C on Al's site next to La on Al's site in α-Al2O3 [R-3c] (charge 0, spin 1/2, about C1 symmetry, nucleus: O with 1 C at 1.34 Å and 2 Al at 1.90 to 2.05 Å, 1.34 Å from the atom with the most spin) was studied in DD-PBE0 on HSE06 geometries, where its ¹⁷O hyperfine coupling (Axx + Ayy + Azz)/3 equals -36.7 MHz, its anisotropic part b of the ¹⁷O hyperfine interaction (A∥ = a_iso + 2b) equals -13.5 MHz, its ¹⁷O nuclear quadrupole coupling e²Qq/h equals -8.15 MHz and its site spin magnetisation (Voronoi-cell integration) equals 0.068 electrons. Within DFT (r2SCAN), an O vacancy near the interface of amorphous SiO2 on β-Ga2O3(-201) (5.1 Å into the amorphous SiO2 from interface 1, total charge 0, reaction: Si-Si + HF → Si-F + H-Si) (remark: one path at one site in one model; an end point may not be fully relaxed; only H's modes are counted; not checked against measurements) is found to have a ZPE correction to Ea,fwd with ordinary hydrogen (protium) of -0.151 eV, a ZPE(TS) − ZPE(initial state), D isotope of -0.107 eV, a zero-point vibrational energy correction to the reverse activation barrier, ordinary hydrogen (¹H) of -0.125 eV, a ΔZPE of the reverse barrier with deuterium of -0.088 eV, a ZPE correction to the reaction energy (H) of -0.026 eV and a ΔZPE of reaction for D of -0.018 eV.